Computed values

Within HSE06, PtAu₇ (space group I4/mmm, no. 139) (remark: without LO-TO splitting) is found to have a highest zone-center phonon frequency of 150 cm-1. Ca₂MgSbBi (space group Cmc2₁, no. 36) was studied in r2SCAN (remark: without LO-TO splitting), where its highest zone-center phonon frequency equals 258 cm-1.